Calculated properties

According to r2SCAN0, tetragonal HgKLiSe2 [I-4m2, #119] has a calculated band gap of 2.27 eV.
According to GFN1-xTB (tight binding), orthorhombic AlAs3Ga3Sb [Amm2, #38] (remark: without LO-TO splitting) has a highest zone-center phonon of 292 cm⁻¹.
According to r2SCAN+rVV10, monoclinic ClOSr [C2/m, #12] has an electron effective mass of 1.22 electron masses.
According to r²SCAN, tetragonal F5K2Sc [P4/mmm, #123] has a lowest optical phonon at the zone centre (negative if imaginary) of -48.57 cm⁻¹, a mean electronic relative permittivity of 1.896, a long-wavelength refractive index (mean over directions) of 1.377 and a birefringence (extraordinary less ordinary index) of 0.014.
At the r2SCAN+D3(BJ) level, tetragonal GaInTe4Zn [I-4, #82] shows a formation energy of -0.46 eV per atom.
According to PET-MAD-S 1.6 (machine-learned potential), tetragonal AuBa2La [P4/mmm, #123] has an elastic constant C44 of 14.93 GPa, a Poisson's ratio (Hill average) of 0.253, a longitudinal speed of sound in a polycrystal of 2.456 km/s, a transverse speed of sound in a polycrystal of 1.413 km/s and an elastic Debye temperature of 136.8 K.
At the PET-MAD-S 1.6 (machine-learned potential) level, rhombohedral Au5In [R32, #155] shows a volume of 18.4 Å³ per atom.
According to r2SCAN+rVV10, trigonal Ga2MgO6Sn [P-3m1, #164] (remark: doubtful: it includes the strain energy of another functional's geometry) has a formation energy of -2.17 eV per atom.
At the HSE06 level, BAl2P3 [Immm] shows a calculated band gap of 0.00 eV.
At the PBEsol level, tetragonal InV2 [I4/mmm, #139] ((001)-plane biaxial strain: -1%) (remark: without LO-TO splitting) shows a highest zone-center phonon of 301 cm⁻¹.
At the HSE06 level, delta-AuSn [P63/mmc, #194] (+0.5% uniaxial strain parallel to [11-20]) shows a density of states within about 0.2 eV of the Fermi level of 0.305 states/eV per atom and a mean Fermi velocity of 12.61 10⁵ m/s.
At the HISS level, cubic TiP (titanium phosphide) [Fm-3m, #225] shows a density of states within about 0.2 eV of the Fermi level of 0.474 states/eV per atom and a mean Fermi velocity of 7.206 10⁵ m/s.
According to r²SCAN, triclinic In2SSe3Zn [P1, #1] has an electron effective mass of 0.16 electron masses.
According to HSE06, CaF2-type Ga2Pt (+2% uniaxial strain parallel to [001]) (remark: without LO-TO splitting) has a highest zone-center phonon of 170 cm⁻¹.
According to LDA, CaMnBr6 [C2] has a magnetic moment of 0.38 μB per atom.
According to PBEsol, orthorhombic Br3Cs2F3KMo [Fmm2, #42] (remark: doubtful: the cell and its end members may not have kept one structure) has an energy of mixing from Cs2KMoBr6 and Cs2KMoF6 in the Fm-3m structure of 46.99 meV/atom.